First-principles data

* UPuFeIr [F-43m]: r2SCAN U 6d orbital occupancy per atom 3.0, occupied U 6d band center relative to the Fermi level -2.90 eV, U 5f orbital occupancy per atom 2.9, occupied U 5f band center relative to the Fermi level -1.35 eV, Pu 6d orbital occupancy per atom 2.8, occupied Pu 6d band center relative to the Fermi level -2.66 eV
* Sc4AsSe3 [I4/mmm]: r2SCAN free-carrier plasma energy without interband screening 4.62 eV, minimum unscreened plasma energy over polarizations 2.79 eV, position of the lowest plasmon resonance 18.30 eV, fraction of incident sunlight absorbed by an opaque specimen 49 %, daylight transmission at 10 nm thickness 76 %, width of the hyperbolic region 0.00 eV
* Tl2Cu2US4 [C2/m]: r2SCAN shortest Cu–S bond length 2.31 Å, shortest U–S bond length 2.70 Å, shortest Tl–S bond length 3.20 Å
* Nb2CoGa3 [P6_3/mmc]: r2SCAN E_f -0.4 eV/atom